Within r²SCAN+rVV10, Fm-3m TaN(100) on I4/mcm Zr2Ni(101) is found to have a work of separation of 3.48 J/m², a shortest distance across of 2.15 Å and a contact potential of -0.61 eV.

the orthorhombic NiSb2(101)/cubic CoSi(100) interface was studied in r²SCAN+rVV10, where its work of separation equals 2.06 J/m², its shortest distance across equals 2.38 Å and its contact potential equals 0.11 eV.

Within r²SCAN+rVV10, P21/m In6S7(001) on Pnma MoO3(100) is found to have a work of separation of 0.29 J/m², a shortest distance across of 2.33 Å and an interface dipole of -1.23 eV.

Within r²SCAN+rVV10, P21/c Co2Al9(101) on P63/mmc MoSe2(0001) (remark: this method failed a lab check: work of separation) is found to have a work of separation of 0.73 J/m².

the rhombohedral PdCoO2(0001)/GaSe(0001) [P63/mmc] interface was studied in r²SCAN+rVV10 (remark: this method failed a lab check: work of separation), where its work of separation equals 1.81 J/m².

Within r²SCAN+rVV10, P6/mmm La10Si8O3(10-10) on R-3 NaBiO3(0001) (remark: this method failed a lab check: work of separation) is found to have a work of separation of 2.67 J/m².

Within r²SCAN+rVV10, the cubic VH2(110)/cubic MgTe2(110) interface (remark: this method failed a lab check: work of separation) is found to have a work of separation of 1.37 J/m².

Within r²SCAN+rVV10, the monoclinic TaAs2(100)/orthorhombic LaLuO3(111) interface (remark: this method failed a lab check: work of separation) is found to have a work of separation of 1.60 J/m².